Calculated properties

monoclinic KMnCl3 (space group No. 11) | DFT (PBEsol) (remark: not the ground state; doubtful) | direction-averaged hole mass mh (harmonic mean) 1.354 m_0
tetragonal AgCu4Zn5 (space group No. 123) | SG4 | theoretical band gap Eg 0.00 eV
tetragonal HfPdZn4 (space group No. 123), neutral Pd on the Zn site (13-fold site), 24-atom cell | HSE06 hybrid DFT | DOS near EF (about ±0.4 eV) 0.394 states/eV per atom
tetragonal Y2Ni4AlSi3 (space group No. 115), neutral Al on the Y site, 30-atom cell, from the pure elements | r2SCAN meta-GGA | formation energy E_f 3.41 eV
La2CoGe2 (space group C2/m), neutral La vacancy (8-fold site), 30-atom cell, from the pure elements | BEEF-vdW (remark: doubtful: it includes the strain energy of another functional's geometry) | formation energy E_f 2.89 eV
tetragonal Ba3Nb2S7 (space group No. 139), neutral Ba-site vacancy (12-fold site), 24-atom cell, from the pure elements | r2SCAN meta-GGA | formation energy E_f 5.59 eV
monoclinic MgMnBi2S4Cl2(0 1 0) surface (space group No. 12), 7.7 Å film | HSE06 hybrid DFT (remark: not the ground state) | largest single-site spin moment (m_max) 4.530 Bohr magnetons
Cu3Si (space group Pmmn), Ag substituting for Cu (site 1 of 2), 1 in 24 | r2SCAN meta-GGA | DOS near EF (about ±0.4 eV) 0.253 states/eV per atom
alpha-V2O5(1 0 0) surface (space group No. 59), 7.1 Å film | SG4 (remark: doubtful: it includes the strain energy of another functional's geometry) | E_surf 0.41 J/m2
tetragonal Pt4Ni3Ga(1 0 0) surface (space group No. 139), 5.8 Å film | DFT (PBEsol) | DOS near EF (about ±0.2 eV) 1.439 states/eV per atom | spin polarization near EF -39.51 % | largest single-site spin moment (m_max) 0.666 Bohr magnetons
hexagonal WMo2CrN4(11-20) surface (space group No. 187), 7.0 Å film | BEEF-vdW | DOS near EF (about ±0.2 eV) 0.541 states/eV per atom
rhombohedral La2RuAlO6 (space group No. 148) | r2SCAN meta-GGA | volume 11.7 Å^3/atom
rhombohedral Hg3ZnSTe3 (space group No. 160), In at the Zn position, 1 in 4 | DFT (PBEsol) | substitution energy E_sub 0.54 eV
monoclinic Sr3Ga2GeSi (space group No. 5), Sb at the Ge position, 1 in 5 | r2SCAN meta-GGA | unit cell dimension a 6.386 Å | b lattice parameter 19.02 Å | c-axis length 4.201 Å | average distance from the dopant site to its 2 nearest neighbors 2.727 Å | relative change in volume per atom 0.962 %
orthorhombic In3Ga3P4Sb2 (space group No. 25), S at the P position (site 4 of 4), 1 in 8 | HSE06 hybrid DFT | theoretical largest gap near EF 0.529 eV | theoretical E_gap (HOMO-LUMO) 0.000 eV
trigonal RbGeO6I(11-20) surface (space group No. 149), 10.1 Å film | HSE06 hybrid DFT | theoretical band gap Eg 2.95 eV